Ir2LaMg4 (space group P4_2/mnm) by vdW-DF → N(E) within ~0.4 eV of EF 0.406 states/eV per atom
SrH2S2 (space group P-3m1), nanosheet, 1L by r2SCAN+D3(BJ) → hole eff. mass (directional harmonic avg.) 0.878 m0
Pd7Ag5 (space group Pmm2), neutral Pd vacancy (site 3 of 5), 36-atom cell by DFT-PBEsol → N(E) within ~0.4 eV of EF 0.863 states/eV per atom
Bi2In2Au3 (space group C2/m) by DFT-HSE06 → N(E) within ~0.2 eV of EF 0.350 states/eV per atom